DFT results

When Tl$_{3}$SeF in Cmcm is calculated with r2SCAN meta-GGA, the mean atomic volume is 27 A^3/atom.